DFT results

r2SCAN run on NbPt12Al3 (P4/mmm), neutral Pt-on-Al antisite (site 2 of 2), 32-atom cell, from the pure elements (remark: doubtful) finished: formation energy = 3.10 eV
r2SCAN+D3(BJ) run on indium gallium aluminum nitride In3GaAl2N6 (R3, No. 146), neutral aluminum-on-indium antisite, 24-atom supercell finished: theoretical max. energy gap near E_F = 1.308 eV, theoretical E_LUMO − E_HOMO = 1.308 eV